DFT results

ordered ZnSn₀.₅Si₀.₅As₂ in I-42m, #121, -1.6% biaxial strain in the (001) plane | r²SCAN | V/N 22.8 Å3/atom
MgNOSc in P4/mmm, #123, at 2.5 GPa | PBEsol | lowest zone-centre optic mode frequency (negative when imaginary) 251.9 cm^-1 | lattice thermal conductivity at 300 K, averaged over x, y and z 29.16 W/m-K | phonon thermal conductivity perpendicular to the c-axis at 300 K 29.78 W/m-K | lattice thermal conductivity parallel to c (300 K) 27.91 W/m-K | orientation-averaged phonon thermal conductivity at 300 K for isotopically pure material 30.10 W/m-K